monoclinic HfO2 (#14), nearest-neighbor Li_{i}–La_{Hf} pair, charge +2, spin 1, about C1 symmetry, nucleus: Hf with 7 O at 2.04 to 2.20 Å and 1 Li at 2.51 Å, 2.08 Å from the atom with the most spin
functional: r2SCAN on HSE06 geometries
remark: the isotropic part lacks core polarization
isotropic hyperfine coupling constant of ¹⁷⁷Hf: -11.0 MHz
¹⁷⁷Hf anisotropic hyperfine parameter b (A∥ = a + 2b): 0.33 MHz